First-principles data

Formula  Symmetry  Functional  Bulk modulus [GPa]
Ir<sub>3</sub>ZnN  Pm-3m  PET-OMat-S (machine-learned potential)  238